Computed values

r2SCAN+rVV10 run on Zn2GaO2(AsO4) in Cmcm finished: formation energy = -1.72 eV/atom
r2SCAN meta-GGA run on ScSiO3 in P-31m finished: calculated least direct gap = 3.51 eV